Computed values

Y$_{6}$Al$_{2}$C (Fm-3m, no. 225) | DFT-HSE06 (remark: doubtful: it includes the strain energy of another functional's geometry) | E$_{form}$ -0.4 eV/atom